Formula  Space group  Functional  Result
In2HfI4Br2  C2/m  r2SCAN+rVV10  electron effective mass me* along the b direction 0.61 mₑ; me* at 6° from [10−1] 1.1 mₑ; me* at 25° from the ab-plane normal 7.6 mₑ
MgSbF6  R-3  DFT-r2SCAN  me* (∥ ab) 2.3 mₑ; me* along c 1.6 mₑ
Bi2Sn3Te6  R-3m  r2SCAN+rVV10  me* (∥ ab) 0.19 mₑ; me* along c 0.76 mₑ
AuIrS2  P2/c  DFT-r2SCAN  me* at 8° from [10−1] 0.20 mₑ; me* at 3° from [101] 0.37 mₑ; electron effective mass me* along the b direction 0.56 mₑ
NaBiGeS3  P2_1/m  r2SCAN+rVV10  electron effective mass me* along the b direction 0.19 mₑ; me* at 4° from [101] 0.72 mₑ; me* at 22° from [10−1] 2.0 mₑ
K2Li14Pb3O14  Immm  DFT-r2SCAN  electron effective mass along a 0.46 mₑ; electron effective mass me* along the b direction 0.70 mₑ; me* along c 0.72 mₑ
NaCaSiO3(OH)  P21  DFT-r2SCAN  me* at 18° from the ab-plane normal 0.50 mₑ; effective mass of electrons in the plane perpendicular to that direction 0.47 mₑ
Sr5CaSb4  C2/m  r2SCAN+rVV10  electron effective mass along a 0.38 mₑ; electron effective mass me* along the b direction 0.51 mₑ; me* (⊥ ab) 0.96 mₑ
C11H12N2O2  P2_1  r2SCAN+rVV10  electron effective mass at 2° from the a axis 2.2 mₑ; electron effective mass me* along the b direction 6.9 mₑ; me* at 2° from the ab-plane normal 15 mₑ
Cs3Ca2CdF9  P-3m1  DFT-r2SCAN  me* (∥ ab) 0.68 mₑ; me* along c 0.69 mₑ
NpO2(CO3)  Imm2  r2SCAN+rVV10  electron effective mass along a 31 mₑ; me* along c 46 mₑ
scheelite-type NH4ReO4  I41/a  r2SCAN+rVV10  me* (∥ ab) 2.5 mₑ; me* along c 8.9 mₑ
K2Ni(CO3)2  R-3m  r2SCAN+U  me* (∥ ab) 2.5 mₑ; me* along c 16 mₑ
Au2Se3  C2/c  r2SCAN+rVV10  me* at 8° from [10−1] 0.53 mₑ; electron effective mass me* along the b direction 0.58 mₑ; me* at 25° from the ab-plane normal 0.95 mₑ
Ag4P2S7  C2/c  DFT-r2SCAN  me* at 7° from the ab-plane normal 0.64 mₑ; electron effective mass me* along the b direction 0.90 mₑ; electron effective mass at 7° from the a axis 1.4 mₑ
SrSnTeO6  P-31c  DFT-r2SCAN  me* (∥ ab) 0.40 mₑ; me* along c 0.58 mₑ
HfTi2Pd4Sb4  I-42m  DFT-r2SCAN  me* (∥ ab) 2.6 mₑ; me* along c 0.86 mₑ
PbZr3O7  P2_1/m  DFT-r2SCAN  electron effective mass me* along the b direction 0.89 mₑ; electron effective mass at 17° from the a axis 1.3 mₑ; me* at 17° from the ab-plane normal 2.7 mₑ
(H3O)2LiTiF6  C2/m  r2SCAN+U+rVV10  me* at 9° from [10−1] 40 mₑ; electron effective mass me* along the b direction 41 mₑ
K4AgAuP2  C2/m  r2SCAN+rVV10  me* along c 0.16 mₑ; electron effective mass me* along the b direction 0.69 mₑ; electron effective mass along a 0.87 mₑ
Li2PbSiSe2S2  C2  DFT-r2SCAN  me* at 11° from the ab-plane normal 0.31 mₑ; electron effective mass me* along the b direction 0.53 mₑ; electron effective mass at 11° from the a axis 1.0 mₑ
NaIn2I3  Immm  r2SCAN+rVV10  me* along c 0.33 mₑ; electron effective mass me* along the b direction 0.45 mₑ; electron effective mass along a 0.51 mₑ
YTa(PO4)2(SO4)  Cc  DFT-r2SCAN  me* along c 2.4 mₑ; electron effective mass me* along the b direction 6.2 mₑ
Rb2Cu2HfTe4  C222  r2SCAN+rVV10  electron effective mass along a 0.39 mₑ; me* along c 0.48 mₑ; electron effective mass me* along the b direction 1.2 mₑ
Rb3MnIn3Br8  R-3m  r2SCAN+U+rVV10  me* (∥ ab) 0.49 mₑ; me* along c 1.7 mₑ
K3V2Br2F5  I4/mmm  r2SCAN+U  me* (∥ ab) 0.87 mₑ; me* along c 14 mₑ
Ag2Rh2TiS6  C2/m  DFT-r2SCAN  electron effective mass me* along the b direction 0.55 mₑ; me* at 8° from the ab-plane normal 1.4 mₑ; electron effective mass at 8° from the a axis 2.8 mₑ
Rb2ClF6  I4/mmm  DFT-r2SCAN  me* along c 24 mₑ
BaBOF3  P2_1/c  DFT-r2SCAN  electron effective mass me* along the b direction 0.49 mₑ; effective mass of electrons at an angle of 19° to the normal of the (100) plane 0.54 mₑ; electron mass 19° off the c-axis 0.65 mₑ
BaCaAgF7  P2_1/c  DFT-r2SCAN  me* (⊥ bc) 12 mₑ
NiBrCl2  P-1  r2SCAN+U+rVV10  effective mass of electrons at an angle of 5° to the crystallographic b axis 0.35 mₑ; electron effective mass at 5° from the a axis 4.8 mₑ; me* (⊥ ab) 29 mₑ
C14H19NO5  P1  r2SCAN+rVV10  me* at 12° from [011] 22 mₑ